{"formula": "the gas-phase dissociation InMe2(OAc) → InMe2 + OAc", "xc": "r2SCAN-D4//ωB97X-D3(BJ)", "remark": "not checked against measurements", "bond dissociation energy at 0 K [eV]": 4.23}
{"formula": "gas-phase dissociation AuMe(PMe3) → AuMe + PMe3", "xc": "PBE0-D3(BJ)//ωB97X-D3(BJ)", "remark": "not checked against measurements", "bond dissociation energy at 0 K [eV]": 2.07}
{"formula": "gas-phase dissociation ZrCl2(NMe2)2 → ZrCl2(NMe2) + NMe2", "xc": "PBE0-D3(BJ)//ωB97X-D3(BJ)", "remark": "not checked against measurements", "bond dissociation energy at 0 K [eV]": 3.68}
{"formula": "reaction BH2F(g) → BH2(g) + F(g)", "xc": "CCSD(T)//ωB97X-D3(BJ)", "remark": "not checked against measurements", "bond dissociation energy at 0 K [eV]": 7.27}
{"formula": "reaction InHBr(g) → InH(g) + Br(g)", "xc": "PBE0-D3(BJ)//ωB97X-D3(BJ)", "remark": "not checked against measurements", "bond dissociation energy at 0 K [eV]": 2.31}
{"formula": "gas-phase dissociation Sn(OH)(OiPr) → Sn(OiPr) + OH", "xc": "r2SCAN-D4//ωB97X-D3(BJ)", "remark": "not checked against measurements", "bond dissociation energy at 0 K [eV]": 4.03}
{"formula": "cleavage of the Ru(CO)3(N2)–CO bond in gas-phase Ru(CO)4(N2)", "xc": "PBE0-D3(BJ)//ωB97X-D3(BJ)", "remark": "not checked against measurements", "bond dissociation energy at 0 K [eV]": 1.26}
{"formula": "reaction AlCl2(SH)(g) → AlCl(SH)(g) + Cl(g)", "xc": "CCSD(T)//ωB97X-D3(BJ)", "remark": "not checked against measurements", "bond dissociation energy at 0 K [eV]": 4.98}
{"formula": "reaction AsF2Cl(g) → AsF2(g) + Cl(g)", "xc": "B2GP-PLYP-D3(BJ)//ωB97X-D3(BJ)", "remark": "not checked against measurements", "bond dissociation energy at 0 K [eV]": 3.41}
{"formula": "the gas-phase dissociation MeNHNH2 → CH3NNH2 + H", "case": "parent molecule: methylhydrazine", "xc": "PBE0-D3(BJ)//ωB97X-D3(BJ)", "remark": "not checked against measurements", "bond dissociation energy at 0 K [eV]": 3.13}
{"formula": "gas-phase dissociation AcOtBu → OtBu + CH3CO", "case": "parent molecule: tert-butyl acetate", "xc": "r2SCAN-D4//ωB97X-D3(BJ)", "remark": "not checked against measurements", "bond dissociation energy at 0 K [eV]": 3.99}
{"formula": "cleavage of the ZrCl(OH)–OH bond in gas-phase ZrCl(OH)2", "xc": "r2SCAN-D4//ωB97X-D3(BJ)", "remark": "not checked against measurements; a ground state's spin is unsure", "bond dissociation energy at 0 K [eV]": 5.58}
{"formula": "the gas-phase dissociation MoO2(NH2)2 → MoO(NH2)2 + O", "xc": "r2SCAN-D4//ωB97X-D3(BJ)", "remark": "not checked against measurements; a ground state's spin is unsure", "bond dissociation energy at 0 K [eV]": 7.12}
{"formula": "reaction TiH2F(g) → TiHF(g) + H(g)", "xc": "B2GP-PLYP-D3(BJ)//ωB97X-D3(BJ)", "remark": "not checked against measurements", "bond dissociation energy at 0 K [eV]": 2.61}
{"formula": "gas-phase dissociation GaMe2(NEt2) → GaMe2 + NEt2", "xc": "PBE0-D3(BJ)//ωB97X-D3(BJ)", "remark": "not checked against measurements", "bond dissociation energy at 0 K [eV]": 3.22}
{"formula": "gas-phase dissociation SiCl2(SMe) → SiCl(SMe) + Cl", "xc": "ωB97M-V//ωB97X-D3(BJ)", "remark": "not checked against measurements", "bond dissociation energy at 0 K [eV]": 2.72}
{"formula": "cleavage of the W(CO)4–C2H4 bond in gas-phase W(C2H4)(CO)4", "xc": "r2SCAN-D4//ωB97X-D3(BJ)", "remark": "not checked against measurements", "bond dissociation energy at 0 K [eV]": 1.79}
{"formula": "the gas-phase dissociation ScH(vinyl)2 → Sc(vinyl)2 + H", "xc": "r2SCAN-D4//ωB97X-D3(BJ)", "remark": "not checked against measurements", "bond dissociation energy at 0 K [eV]": 3.08}
{"formula": "gas-phase dissociation GeH2Me → GeH2 + CH3", "xc": "PBE0-D3(BJ)//ωB97X-D3(BJ)", "remark": "not checked against measurements", "bond dissociation energy at 0 K [eV]": 2.23}
{"formula": "gas-phase dissociation YCl2(NHMe) → YCl(NHMe) + Cl", "xc": "CCSD(T)//ωB97X-D3(BJ)", "remark": "not checked against measurements", "bond dissociation energy at 0 K [eV]": 5.38}
{"formula": "gas-phase dissociation Ti(NMe2)2 → Ti(NMe2) + NMe2", "xc": "PBE0-D3(BJ)//ωB97X-D3(BJ)", "remark": "not checked against measurements; a ground state's spin is unsure", "bond dissociation energy at 0 K [eV]": 3.43}
{"formula": "gas-phase dissociation MoCl3(OiPr) → MoCl2(OiPr) + Cl", "xc": "ωB97M-V//ωB97X-D3(BJ)", "remark": "not checked against measurements", "bond dissociation energy at 0 K [eV]": 3.34}
{"formula": "gas-phase dissociation SeMe(SH) → SeMe + SH", "xc": "PBE0-D3(BJ)//ωB97X-D3(BJ)", "remark": "not checked against measurements", "bond dissociation energy at 0 K [eV]": 2.44}
{"formula": "gas-phase dissociation TiF4(OMe2) → TiF4 + Me2O", "xc": "r2SCAN-D4//ωB97X-D3(BJ)", "remark": "not checked against measurements", "bond dissociation energy at 0 K [eV]": 0.65}
{"formula": "gas-phase dissociation MoO2(OMe)2 → MoO(OMe)2 + O", "xc": "B2GP-PLYP-D3(BJ)//ωB97X-D3(BJ)", "remark": "not checked against measurements; a ground state's spin is unsure", "bond dissociation energy at 0 K [eV]": 6.80}
{"formula": "gas-phase dissociation SbEt → Sb + C2H5", "xc": "ωB97M-V//ωB97X-D3(BJ)", "remark": "not checked against measurements", "bond dissociation energy at 0 K [eV]": 1.94}
{"formula": "gas-phase dissociation GeMe(OH) → Ge(OH) + CH3", "xc": "B2GP-PLYP-D3(BJ)//ωB97X-D3(BJ)", "remark": "not checked against measurements", "bond dissociation energy at 0 K [eV]": 2.74}
{"formula": "gas-phase dissociation SnCl2(NEt2) → SnCl(NEt2) + Cl", "xc": "B2GP-PLYP-D3(BJ)//ωB97X-D3(BJ)", "remark": "not checked against measurements", "bond dissociation energy at 0 K [eV]": 2.13}
{"formula": "cleavage of the NH–CH bond in gas-phase HCNH", "case": "parent molecule: iminomethyl radical", "xc": "PBE0-D3(BJ)//ωB97X-D3(BJ)", "remark": "not checked against measurements", "bond dissociation energy at 0 K [eV]": 7.12}
{"formula": "gas-phase dissociation MoCl3(NEtMe) → MoCl3 + NEtMe", "xc": "ωB97M-V//ωB97X-D3(BJ)", "remark": "not checked against measurements", "bond dissociation energy at 0 K [eV]": 2.80}
{"formula": "the gas-phase dissociation AsOBr3 → AsOBr2 + Br", "xc": "B2GP-PLYP-D3(BJ)//ωB97X-D3(BJ)", "remark": "not checked against measurements", "bond dissociation energy at 0 K [eV]": 2.33}
{"formula": "the gas-phase dissociation SnH2F → SnH2 + F", "xc": "ωB97M-V//ωB97X-D3(BJ)", "remark": "not checked against measurements", "bond dissociation energy at 0 K [eV]": 3.87}